Simulation summary

With LDA, we obtain for orthorhombic Zr$_3$Ta$_2$Al [Cmmm] (remark: doubtful: it includes the strain energy of another functional's geometry) an energy of mixing from Ta5Al and Zr5Al in the Cmmm structure of 96.67 meV/atom.